DFT results

Calculations on Ru4Cu3NiP4 [P-43m] (on the lattice of Ru4NiPd3P4) with PBEsol+DMFT yield a largest lasting moment of a d shell in the paramagnet of 0.068 μB, a largest instantaneous moment of a d shell of 1.480 μB and a mass enhancement of the quasiparticles of 1.138.